Computed values

When PdYSb$_2$ (P4/nmm) is calculated with SevenNet-l3i5 (machine-learned potential), the shear modulus (Hill average) is 22.18 GPa, the Young's modulus (Hill average) is 60.34 GPa, the elastic constant C11 is 109.0 GPa, the elastic constant C12 is 48.93 GPa, the elastic constant C13 is 58.64 GPa and the elastic constant C33 is 96.37 GPa. We ran SevenNet-l3i5 (machine-learned potential) on InYCO (P6$_3$mc) and found that its shear modulus (Hill average) is 49.91 GPa, its Young's modulus (Hill average) is 130.2 GPa, its elastic constant C11 is 195.9 GPa, its elastic constant C12 is 79.67 GPa, its elastic constant C13 is 65.78 GPa and its elastic constant C33 is 182.8 GPa. When ZnSnBr6 (R-3) is calculated with DFT (r2SCAN), the shear modulus (Hill average) is 14.71 GPa, the Young's modulus (Hill average) is 37.39 GPa, the elastic constant C11 is 40.99 GPa, the elastic constant C12 is 13.35 GPa and the elastic constant C13 is 20.23 GPa. We ran SevenNet-0 (machine-learned potential) on NiRu$_2$ (C2/m) and found that its shear modulus (Hill average) is 30.28 GPa, its Young's modulus (Hill average) is 87.48 GPa, its Poisson's ratio (Hill average) is 0.445, its longitudinal speed of sound in a polycrystal is 5.231 km/s, its transverse speed of sound in a polycrystal is 1.650 km/s and its elastic Debye temperature is 238.0 K. When Zr2CoNiSi2 (R-3m) is calculated with PET-OMat-S (machine-learned potential), the shear modulus (Hill average) is 37.02 GPa, the Young's modulus (Hill average) is 101.3 GPa, the elastic constant C11 is 175.7 GPa, the elastic constant C12 is 110.4 GPa, the elastic constant C13 is 104.6 GPa and the elastic constant C33 is 170.5 GPa. When MnMg$_3$O$_4$ (Pmmm) is calculated with DFT (r2SCAN), the shear modulus (Hill average) is 110.1 GPa, the Young's modulus (Hill average) is 270.3 GPa, the largest spin moment on one atom is 4.292 μB, the Poisson's ratio (Hill average) is 0.228, the longitudinal speed of sound in a polycrystal is 8.726 km/s and the transverse speed of sound in a polycrystal is 5.180 km/s. When Ru$_5$WSi$_4$ (P4/mmm) is calculated with DFT (r2SCAN), the shear modulus (Hill average) is 121.6 GPa, the Young's modulus (Hill average) is 320.5 GPa, the elastic constant C11 is 552.1 GPa, the elastic constant C12 is 146.1 GPa, the elastic constant C13 is 183.5 GPa and the elastic constant C33 is 502.3 GPa. We ran Stillinger-Weber (force field) on Cd6SSeTe4 (Cm) and found that its shear modulus (Hill average) is 10.48 GPa, its Young's modulus (Hill average) is 27.94 GPa, its Poisson's ratio (Hill average) is 0.333, its longitudinal speed of sound in a polycrystal is 2.866 km/s, its transverse speed of sound in a polycrystal is 1.433 km/s and its elastic Debye temperature is 146.1 K. We ran PET-OMat-S (machine-learned potential) on SrPdTe (I41md) and found that its shear modulus (Hill average) is 17.77 GPa, its Young's modulus (Hill average) is 47.68 GPa, its elastic constant C11 is 75.45 GPa, its elastic constant C12 is 24.91 GPa, its elastic constant C13 is 40.52 GPa and its elastic constant C33 is 99.79 GPa. When In$_2$B$_3$AsSb$_4$ (R3m) is calculated with PET-OMat-S (machine-learned potential), the shear modulus (Hill average) is 30.48 GPa, the Young's modulus (Hill average) is 78.75 GPa, the elastic constant C11 is 100.3 GPa, the elastic constant C12 is 32.43 GPa, the elastic constant C13 is 45.58 GPa and the elastic constant C33 is 128.2 GPa. We ran DFT (r2SCAN) on ScMgNO (Pbcm) and found that its shear modulus (Hill average) is 70.92 GPa, its Young's modulus (Hill average) is 184.0 GPa, its Poisson's ratio (Hill average) is 0.297, its longitudinal speed of sound in a polycrystal is 8.577 km/s and its transverse speed of sound in a polycrystal is 4.607 km/s. When Pt$_3$PdSi$_4$ (Cc) is calculated with PET-OMat-S (machine-learned potential), the shear modulus (Hill average) is 62.67 GPa, the Young's modulus (Hill average) is 167.1 GPa, the highest zone-centre vibration of the computed cell is 402.2 cm⁻¹, the energy relative to the Pm order is -1.313 meV/atom, the Poisson's ratio (Hill average) is 0.333 and the longitudinal speed of sound in a polycrystal is 4.788 km/s. When RuNiIr$_6$Rh$_4$ (P-1) is calculated with PET-OMat-S (machine-learned potential), the shear modulus (Hill average) is 169.7 GPa, the Young's modulus (Hill average) is 425.7 GPa, the Poisson's ratio (Hill average) is 0.254, the longitudinal speed of sound in a polycrystal is 5.503 km/s, the transverse speed of sound in a polycrystal is 3.159 km/s and the elastic Debye temperature is 433.1 K. When ZnCu$_2$GeS$_4$ (Ama2) is calculated with PET-MAD-S 1.6 (machine-learned potential), the shear modulus (Hill average) is 32.63 GPa, the Young's modulus (Hill average) is 85.54 GPa, the highest zone-centre vibration of the computed cell is 374.1 cm⁻¹, the energy relative to the I-42m order is 4.328 meV/atom, the Poisson's ratio (Hill average) is 0.311 and the longitudinal speed of sound in a polycrystal is 5.197 km/s. When Ti3Co2PtSi3 (Cm) is calculated with PET-OMat-S (machine-learned potential), the shear modulus (Hill average) is 61.29 GPa, the Young's modulus (Hill average) is 161.3 GPa, the Poisson's ratio (Hill average) is 0.315, the longitudinal speed of sound in a polycrystal is 5.837 km/s, the transverse speed of sound in a polycrystal is 3.031 km/s and the elastic Debye temperature is 409.9 K. We ran SevenNet-0+D3(BJ) (machine-learned potential) on MnAg$_2$SO$_6$ (R3) and found that its shear modulus (Hill average) is 22.97 GPa, its Young's modulus (Hill average) is 64.58 GPa, its elastic constant C11 is 206.5 GPa, its elastic constant C12 is 115.6 GPa, its elastic constant C13 is 68.48 GPa and its elastic constant C33 is 144.4 GPa. We ran PET-OMAD-S (machine-learned potential) on PbIn$_4$Au$_2$ (I4mm) and found that its shear modulus (Hill average) is 6.86 GPa, its Young's modulus (Hill average) is 19.70 GPa, its elastic constant C11 is 57.81 GPa, its elastic constant C12 is 48.19 GPa, its elastic constant C13 is 45.52 GPa and its elastic constant C33 is 61.30 GPa. We ran DFT-PBEsol on GaAgClBr$_3$ (P1) and found that its shear modulus (Hill average) is 3.56 GPa, its Young's modulus (Hill average) is 9.08 GPa, its Poisson's ratio (Hill average) is 0.277, its longitudinal speed of sound in a polycrystal is 1.696 km/s and its transverse speed of sound in a polycrystal is 0.941 km/s. We ran MACE-MPA-0 (machine-learned potential) on Ti$_3$Ta$_2$C$_2$N$_3$ (P3m1) and found that its shear modulus (Hill average) is 76.47 GPa, its Young's modulus (Hill average) is 209.7 GPa, its elastic constant C11 is 486.5 GPa, its elastic constant C12 is 181.4 GPa, its elastic constant C13 is 128.1 GPa and its elastic constant C33 is 600.0 GPa. We ran SevenNet-l3i5 (machine-learned potential) on Al$_4$Co$_2$RhRu (I4/mmm) and found that its shear modulus (Hill average) is 81.78 GPa, its Young's modulus (Hill average) is 216.1 GPa, its elastic constant C11 is 318.5 GPa, its elastic constant C12 is 133.4 GPa, its elastic constant C13 is 157.7 GPa and its elastic constant C33 is 282.2 GPa. When TlCuSe (P63/mmc) is calculated with PET-OMAD-S (machine-learned potential), the shear modulus (Hill average) is 15.60 GPa, the Young's modulus (Hill average) is 42.19 GPa, the elastic constant C11 is 91.14 GPa, the elastic constant C12 is 63.11 GPa, the elastic constant C13 is 29.17 GPa and the elastic constant C33 is 47.66 GPa. When AlGaCdSe$_3$Te (P1) is calculated with PET-MAD-S 1.6 (machine-learned potential), the shear modulus (Hill average) is 19.90 GPa, the Young's modulus (Hill average) is 50.27 GPa, the Poisson's ratio (Hill average) is 0.263, the longitudinal speed of sound in a polycrystal is 3.557 km/s, the transverse speed of sound in a polycrystal is 2.017 km/s and the elastic Debye temperature is 220.3 K. We ran N12 on PbPdF$_6$ (R-3m) and found that its shear modulus (Hill average) is 12.76 GPa, its Young's modulus (Hill average) is 35.73 GPa, its elastic constant C11 is 64.22 GPa, its elastic constant C12 is 54.69 GPa and its elastic constant C13 is 45.66 GPa. We ran DFT-PBEsol on antiperovskite Sr3SnO (Pm-3m) and found that its shear modulus (Hill average) is 38.72 GPa, its Young's modulus (Hill average) is 91.85 GPa, its elastic constant C11 is 96.01 GPa, its elastic constant C12 is 25.13 GPa, its elastic constant C44 is 41.08 GPa and its Poisson's ratio (Hill average) is 0.186. We ran MACE-MPA-0 (machine-learned potential) on PbGe2Se2Te (P3m1) and found that its shear modulus (Hill average) is 8.94 GPa, its Young's modulus (Hill average) is 24.48 GPa, its elastic constant C11 is 67.19 GPa, its elastic constant C12 is 23.46 GPa, its elastic constant C13 is 22.68 GPa and its elastic constant C33 is 30.92 GPa. When LaAuSbBi (Pmm2) is calculated with PET-OMAD-S (machine-learned potential), the shear modulus (Hill average) is 26.23 GPa, the Young's modulus (Hill average) is 69.56 GPa, the Poisson's ratio (Hill average) is 0.326, the longitudinal speed of sound in a polycrystal is 3.096 km/s, the transverse speed of sound in a polycrystal is 1.573 km/s and the elastic Debye temperature is 176.9 K. We ran PET-OMAD-S (machine-learned potential) on Zn$_3$CdS$_3$Se (Pmm2) and found that its shear modulus (Hill average) is 27.47 GPa, its Young's modulus (Hill average) is 72.66 GPa, its Poisson's ratio (Hill average) is 0.323, its longitudinal speed of sound in a polycrystal is 4.715 km/s, its transverse speed of sound in a polycrystal is 2.413 km/s and its elastic Debye temperature is 290.4 K. We ran PET-OMat-S (machine-learned potential) on BaPd3Ge (Imma) and found that its shear modulus (Hill average) is 26.25 GPa, its Young's modulus (Hill average) is 70.55 GPa, its Poisson's ratio (Hill average) is 0.344, its longitudinal speed of sound in a polycrystal is 3.756 km/s, its transverse speed of sound in a polycrystal is 1.832 km/s and its elastic Debye temperature is 217.1 K. When Nb$_3$Hf$_3$Ge$_2$Si (P-62m) is calculated with SevenNet-0 (machine-learned potential), the shear modulus (Hill average) is 40.71 GPa, the Young's modulus (Hill average) is 112.4 GPa, the elastic constant C11 is 219.3 GPa, the elastic constant C12 is 136.5 GPa, the elastic constant C13 is 126.1 GPa and the elastic constant C33 is 202.5 GPa. When ScMnGe (P4/nmm) is calculated with SevenNet-l3i5 (machine-learned potential), the shear modulus (Hill average) is 32.20 GPa, the Young's modulus (Hill average) is 86.57 GPa, the energy relative to the P-62m structure is -2.13 meV/atom, the Poisson's ratio (Hill average) is 0.344, the longitudinal speed of sound in a polycrystal is 4.904 km/s and the transverse speed of sound in a polycrystal is 2.389 km/s. We ran SevenNet-0 (machine-learned potential) on Al$_2$OsB$_2$ (P4/mbm) and found that its shear modulus (Hill average) is 80.47 GPa, its Young's modulus (Hill average) is 217.9 GPa, its elastic constant C11 is 424.2 GPa, its elastic constant C12 is 233.5 GPa, its elastic constant C13 is 169.4 GPa and its elastic constant C33 is 302.2 GPa. When NiPdPtFe$_5$ (Immm) is calculated with EAM (force field), the shear modulus (Hill average) is 42.23 GPa, the Young's modulus (Hill average) is 115.7 GPa, the highest zone-centre vibration of the computed cell is 263.1 cm⁻¹, the energy relative to the Amm2 order is -0.104 meV/atom, the Poisson's ratio (Hill average) is 0.370 and the longitudinal speed of sound in a polycrystal is 4.336 km/s.